crystal	symmetry	case	method	remark	²⁷Al isotropic hyperfine coupling constant [MHz]	²⁷Al dipolar hyperfine coupling b (A∥ = a_iso + 2b) [MHz]
wurtzite AlN	P63mc	Mg on Al's site next to Ti on Al's site, charge -1, spin 1/2, about Cs symmetry, nucleus: Al with 4 N at 1.84 to 1.90 Å, 3.12 Å from the atom with the most spin, mean of 2 alike	DD-PBE0 on HSE06 geometries	the isotropic part lacks core polarization	7.35	0.91